| Compound | Space group | System | Functional | Remark | Result | experiment |
|---|---|---|---|---|---|---|
| indium aluminum antimonide (InAl2Sb3) | P3m1, No. 156 | ε = +1% along [0001], all other strain components zero | PBE+D3 | - | elastic strain energy 0.936 meV atom⁻¹; uniaxial stress (tension positive) 0.938 GPa | - |
| V3Mn3Pb2 intermetallic | Pm, No. 6 | lattice fixed to that of V3Mn3Sn2 | GGA-PBEsol | - | DOS within ~0.2 eV of EF 0.803 states/eV per atom; spin polarization near the Fermi level 15.15 %; maximum local spin moment 1.756 μB | - |
| MnP-type zirconium monotelluride | Pnma, No. 62 | - | TPSS | - | DOS within ~0.2 eV of EF 0.401 states/eV per atom | - |
| tetragonal bismuth iron oxide | - | - | PBE+U | - | net magnetic moment μ 0.00 μ_B/atom | BiFeO3 (perovskite): saturation moment per atom 0.01 μB (in a saturating field, 5 K, weak ferromagnetism of canted antiferromagnet, epitaxial film, SQUID magnetometry) |
| manganous sulfide (MnS) | P6_3/mmc, No. 194 | 2.5 GPa | r²SCAN | - | net magnetic moment μ 0.00 μ_B/atom | - |
| ordered HgTe0.25Se0.75 | P-43m, No. 215 | - | GGA-PBEsol | - | formation energy per atom -0.18 eV/atom | - |
| ordered Hf0.8Zr0.2N | R-3m, No. 166 | 6 GPa | LAK | - | DOS within ~0.2 eV of EF 0.285 states/eV per atom | - |
| M-yttrium orthoniobate | - | - | WC | doubtful: it includes the strain energy of another functional's geometry | formation energy per atom -3.26 eV/atom | - |
| W2MoSe6 | - | sheet, on the lattice of W2MoS6 | HSE06@PBE | - | computed E_gap 1.95 eV | - |
| ordered HgS0.4Se0.4Te0.2 | Imm2, No. 44 | under +3% shear between [010] and [100] | GGA-PBEsol | - | average distance from each atom to its closest neighbor 2.629 Å; minimum first-shell distance around Hg 2.570 Å; maximum distance from Hg to its first-shell neighbors 2.787 Å | - |
| Al2NP | R3m | -1.5% biaxial strain in the (0001) plane | GGA-PBEsol | - | lowest optical phonon frequency at Γ (imaginary shown as negative) 145.1 cm^-1 | - |
| tin(IV) oxide (SnO2) | Fd-3m, No. 227 | - | GGA-PBE | - | shear modulus (VRH average) 14.33 GPa; VRH Young's modulus 40.42 GPa; c11 84.26 GPa; c12 70.93 GPa; c44 23.76 GPa | SnO2 (P42/mnm): Young's modulus 230 GPa (typical, dense ceramic); SnO2 (rutile, P42/mnm): shear modulus 101.8 GPa |